First-principles data

Calculations on an In atom (with a share of the trapped electrons; neighbours O at 2.11, 2.27, 2.32, 2.40 and 2.44 Å; nearest metal Ga at 2.65 Å; 2.29 Å from the defect) at an O vacancy holding one H (charge -1; as H on metal; the missing O was bonded to 3 In and 1 Ga; nearest metals Ga at 2.0 Å, Ga at 2.2 Å, In at 2.3 Å, In at 2.3 Å and In at 2.9 Å) in amorphous-phase InGaZnO4 with r²SCAN (remark: not checked against measurements; a learned potential made the glass; metals trap two of the electrons, and in HSE06 such forms are almost never as stable as charge +1; includes a lasting rearrangement of the glass; without the cell's charged background, about 0.2 eV higher per unit of positive charge; with the core hole its sign may differ) yield an initial-state In 1s binding-energy shift (relative to its element's mean in the defect-free film) of 0.21 eV and an initial-state In 1s binding-energy shift (relative to the same atom without the defect) of 0.11 eV.

Calculations on Si–C scission (cluster: SiF3-CH3, model for: low-k OSG, etchant: aq. HF2⁻) (associative pathway, 3 additional explicit waters, etchant concentration 1 mol/L) with ωB97M-V/SMD//B3LYP-D4 (remark: this method missed its lab check) yield a Gibbs energy barrier at 25 °C (largest rise from the reactants or any minimum reached first) of 107.1 kJ/mol, a log10 of the Eyring rate per bond in s⁻¹ (25 °C, 1 mol/L of etchant) of -6.0 and a log10 of the second-order Eyring rate constant per bond in L mol⁻¹ s⁻¹ (25 °C, dilute limit) of -6.0.

With PBEsol ΔSCF on r2SCAN+rVV10 geometries, we obtain for a surface Si atom (bonded to 3 Co and 2 Si, and to O of the adsorbate; 0.2 Å below the adsorbate-free surface's top heavy atom) beside intact adsorbed CF3COOH on bare CoSi2(111), ending in a Si-Co-Si trilayer (coverage 0.91 per nm²) (remark: its lab check passed, but had no case like this; at best metastable, as a reacted form is lower) a core-level Si 2p3/2 binding energy (from the Fermi level, calibrated to one measured line) of 99.90 eV and a core-level Si 2p3/2 binding-energy shift (relative to the substrate's own line) of 0.32 eV.

With ωB97M-V/C-PCM//B3LYP-D4, we obtain for Si–O bond cleavage in the silicon oxynitride cluster model Si(NH2)2(OH)-OSiH3 by HF together with H3O⁺ in aqueous solution (3 additional explicit water molecules, 1 M preassociated etchant, associative pathway) (remark: this method missed its lab check; the change with temperature is unreliable; probably overstates the barrier, as another protonated group would leave first) a log10 of the Eyring rate per bond in s⁻¹ (80 °C, 1 mol/L of preassociated etchant) of 7.6.

Calculations on a Hf atom (in C8H23HfN4; bonded to 4 N, and to 2 O of the surface) of the adsorbed product of the step O-Hf(NEtMe)3* + Me2NNH2 → O-Hf(NEtMe)2(NHNMe2)* + HNEtMe (earlier: Hf(NEtMe)4 binds at O-H and loses NEtMe as HNEtMe) on (101) face of alpha-cristobalite SiO2 carrying 4.9 hydroxyls per square nanometre as single silanols (adsorbed at an areal density of 0.61/nm²) with r2SCAN on r2SCAN+rVV10 geometries (remark: the product may have lower forms) yield a Bader charge of Hf (ground state) of 2.45 e, a Bader charge of Hf (with the core hole, counting its charge) of 2.48 e and an adsorbate's gain of Bader electrons with the core hole (which overstates the charge transfer) of 0.21.

Calculations on SiMe4 adsorbed on hydroxylated anatase TiO2(001), with 4.7 terminal OH per nm² (molecular adsorption, coverage 0.78 nm⁻²) with r2SCAN+rVV10 (remark: the real surface's reconstruction is left out) yield a net Bader charge on the adsorbate of 0.03 e and a vacuum level shift on adsorption of -0.13 eV.

With r2SCAN+rVV10, we obtain for an unsupported (001) nanosheet comprising 6 cationic layers of orthorhombic Pca21-HfO2 (polar axis along c, 1×2 cell, OH⁻ added to the positive face and H⁺ to the negative face, 1 of each per 52 Å² cell) (remark: not checked against measurements) an energy of the crystal that it was cut from relative to the bulk monoclinic (P21/c) phase of 44.8 meV per cation.

Calculations on an F atom (in a molecule with no bond to the surface; bonded to S; F-S 1.55 Å; one of 2 alike) of intact adsorbed SF4 on amorphous Al2O3 surface at a coverage of 7.2 OH per nm² (adsorbed at an areal density of 0.90/nm²) with r2SCAN ΔSCF on r2SCAN+rVV10 geometries (remark: its lab check passed, but had no case like this; one small patch, and a learned potential made the glass; the surface is metastable, as it has a lower form; partly dissociated, with a bond stretched by over 18%; at best metastable, as a reacted form is lower; less sure, as electrons probably drifted into a level that the hole pulls down) yield a core-level F 1s binding energy (from the vacuum level of the adsorbate-free surface, calibrated to one measured line) of 694.63 eV.

Calculations on an O atom (bonded to 1 H at 0.97 Å and 2 Si at 1.74 to 1.87 Å; bonded to the added H; 1.0 Å into the amorphous SiO2 from the interface) at interstitial H (charge +1; 1.2 Å into the amorphous SiO2 from the interface) in a stack of SiO2 film on the Si(110) substrate with PBEsol ΔSCF on HSE06 geometries (remark: atoms' shifts narrowly missed their lab check; one small model of the interface) yield a core-level O 1s binding-energy shift (relative to the same atom without the defect) of 3.11 eV, an initial-state part of the O 1s shift (relative to the same atom without the defect) of 2.91 eV and a final-state (screening) part of the O 1s shift (relative to the same atom without the defect) of 0.20 eV.

Calculations on a free-standing 0.21 nm thick (110) film of rhodium aluminide (RhAl) (Pm-3m, no. 221) (1 ML, T = 300 K, I ∥ [1-10]) with r²SCAN (remark: not checked against measurements; magnetic here, unlike the bulk, perhaps spuriously) yield a ballistic conductance per width (Fermi level shifted by -0.2 eV) of 3.05 G₀/nm, a ballistic conductance per width (Fermi level shifted by -0.1 eV) of 2.82 G₀/nm, a ballistic conductance per width (Fermi level shifted by +0.1 eV) of 3.02 G₀/nm and a ballistic conductance per width (Fermi level shifted by +0.2 eV) of 3.36 G₀/nm.

With optB88-vdW//r2SCAN+rVV10, we obtain for the reaction SiH2(NEt2)2 → SiH(NEt2)2* + H* (SiH2(NEt2)2 = bis(diethylamino)silane) at a full inhibitor layer of aniline (bound by aniline → C6H6N* + ½ H2; 1.9 per nm²), less one molecule per cell, on bare Ru(0001) surface (1.57 nm² supercell) (remark: not checked against measurements; from a constrained structure, not a true saddle) a transition-state energy (relative to the separated reactants) of -3.22 eV.

Calculations on the elementary step SiHCl2* → SiHCl* + Cl* on the Si-terminated (011) surface of IrSi (axes b < a < c) with RPBE//rev-vdW-DF2 (remark: not checked against measurements) yield a reaction energy (each species adsorbed separately) of -0.46 eV.

With binary-encounter-Bethe (BEB) theory on Hartree-Fock orbitals with an ωB97M-V threshold, we obtain for gaseous P(CF3)2 (name: bis(trifluoromethyl)phosphorus) (remark: not checked against measurements) a total electron-impact ionization cross section at 12 eV of 0.103 Å², a total electron-impact ionization cross section at 15 eV of 0.480 Å², a total electron-impact ionization cross section at 20 eV of 1.41 Å², a total electron-impact ionization cross section at 30 eV of 4.46 Å², a total electron-impact ionization cross section at 50 eV of 8.23 Å² and a total electron-impact ionization cross section at 70 eV of 9.88 Å².

With HISS, we obtain for a single F-for-O substitution in an amorphous oxide with cation composition In:Ga:Zn = 1:1:4 (site: O, original coordination: 2 Ga (1.85, 1.85 Å) + 1 Zn (1.92 Å), Fermi level: CBM, reference states: ½F2 and ½O2) (remark: a learned potential made the glass; not checked against measurements; one site in one model; the ion has left its site, so it's more like an interstitial near a neutral vacancy; includes a lasting rearrangement of the glass) a formation energy (charge -1) of 0.52 eV.

Calculations on an O atom (bonded to 2 In, 1 Ga and 1 Zn at 1.86 to 2.23 Å) in amorphous In-Ga-Zn oxide (In:Ga:Zn = 3:2:1) (defect-free, quenched sample 1) with r²SCAN (remark: such values missed their lab check; a learned potential made the glass) yield a quadrupole coupling C_Q of ¹⁷O of -1.46 MHz and a field-gradient asymmetry η of 0.87.

Calculations on a C atom (bonded to H, 2 C and Mg; one of 5 alike) of intact adsorbed MgCp2 on bare Rh(111) (coverage 1.01 per nm²) with r2SCAN+rVV10 (remark: partly dissociated, with a bond stretched by over 18%; at best metastable, as a reacted form is lower) yield a bond length C-H of 1.08 Å, a shortest bond length C-C of 1.39 Å, a longest bond length C-C of 1.44 Å, a bond length C-Mg of 2.38 Å and a height above the adsorbate-free surface's top heavy atom of 4.2 Å.